DFT results

We ran r2SCAN on La₃CuSn₂ [Pnma, no. 62] and found that its average partial charge on lanthanum by Bader partitioning is 1.29 e, its average partial charge on copper by Bader partitioning is -0.70 e and its average partial charge on tin by Bader partitioning is -1.58 e.

We ran r2SCAN on K₂LaNpO₆ [Fm-3m, no. 225] and found that its average partial charge on potassium by Bader partitioning is 0.87 e, its average partial charge on lanthanum by Bader partitioning is 2.17 e, its average partial charge on neptunium by Bader partitioning is 2.93 e and its average partial charge on oxygen by Bader partitioning is -1.14 e.

We ran r2SCAN+U on MnCr₂TeO₈ [Cmmm, no. 65] and found that its average partial charge on manganese by Bader partitioning is 2.05 e, its average partial charge on chromium by Bader partitioning is 1.94 e, its average partial charge on tellurium by Bader partitioning is 3.47 e and its average partial charge on oxygen by Bader partitioning is -1.17 e.

When AgGaOS [P2₁/c, no. 14] is calculated with r2SCAN, the average partial charge on silver by Bader partitioning is 0.37 e, the average partial charge on gallium by Bader partitioning is 1.76 e, the average partial charge on oxygen by Bader partitioning is -1.31 e and the average partial charge on sulfur by Bader partitioning is -0.82 e.

We ran r2SCAN on SrRh₂InGe [P4/nmm, no. 129] and found that its average partial charge on strontium by Bader partitioning is 1.40 e, its average partial charge on rhodium by Bader partitioning is -0.85 e, its average partial charge on indium by Bader partitioning is 0.27 e and its average partial charge on germanium by Bader partitioning is 0.03 e.

We ran r2SCAN on ScTaPt₂Sn₂ [Pmn2₁, no. 31] and found that its average partial charge on scandium by Bader partitioning is 1.64 e, its average partial charge on tantalum by Bader partitioning is 1.56 e, its average partial charge on platinum by Bader partitioning is -1.88 e and its average partial charge on tin by Bader partitioning is 0.28 e.

When MgMo4Ir5 [P4/mmm] is calculated with r2SCAN, the average partial charge on magnesium by Bader partitioning is 1.59 e, the average partial charge on molybdenum by Bader partitioning is 0.90 e and the average partial charge on iridium by Bader partitioning is -1.04 e.

We ran r2SCAN on La₃InAl [Cmcm, no. 63] and found that its average partial charge on lanthanum by Bader partitioning is 0.85 e, its average partial charge on indium by Bader partitioning is -1.28 e and its average partial charge on aluminum by Bader partitioning is -1.27 e.

We ran r2SCAN+rVV10 on CsPbInSe₃ [Cmcm, no. 63] and found that its average partial charge on cesium by Bader partitioning is 0.81 e, its average partial charge on lead by Bader partitioning is 0.95 e, its average partial charge on indium by Bader partitioning is 1.05 e and its average partial charge on selenium by Bader partitioning is -0.94 e.

When K4LaNp3O12 [C2/m] is calculated with r2SCAN+U, the average partial charge on potassium by Bader partitioning is 0.86 e, the average partial charge on lanthanum by Bader partitioning is 2.18 e, the average partial charge on neptunium by Bader partitioning is 2.79 e and the average partial charge on oxygen by Bader partitioning is -1.16 e.

We ran r2SCAN on La₃Pt₄Cu₂ [C2/m, no. 12] and found that its average partial charge on lanthanum by Bader partitioning is 1.67 e, its average partial charge on platinum by Bader partitioning is -1.17 e and its average partial charge on copper by Bader partitioning is -0.16 e.

When MnCuP [Pnma, no. 62] is calculated with r2SCAN, the average partial charge on manganese by Bader partitioning is 0.97 e, the average partial charge on copper by Bader partitioning is 0.17 e and the average partial charge on phosphorus by Bader partitioning is -1.14 e.

We ran r2SCAN on Zr₆C₂O₃N [C2/m, no. 12] and found that its average partial charge on zirconium by Bader partitioning is 1.85 e, its average partial charge on carbon by Bader partitioning is -2.27 e, its average partial charge on oxygen by Bader partitioning is -1.53 e and its average partial charge on nitrogen by Bader partitioning is -1.99 e.

When Hg₂OCl [C2/c, no. 15] is calculated with r2SCAN+rVV10, the average partial charge on mercury by Bader partitioning is 0.75 e, the average partial charge on oxygen by Bader partitioning is -0.94 e and the average partial charge on chlorine by Bader partitioning is -0.56 e.

When Mg₄In₅Ga [P4/mmm, no. 123] is calculated with r2SCAN, the average partial charge on magnesium by Bader partitioning is 1.42 e, the average partial charge on indium by Bader partitioning is -1.11 e and the average partial charge on gallium by Bader partitioning is -0.11 e.

We ran r2SCAN on NaS₂ [I-42d, no. 122] and found that its average partial charge on sodium by Bader partitioning is 0.87 e and its average partial charge on sulfur by Bader partitioning is -0.43 e.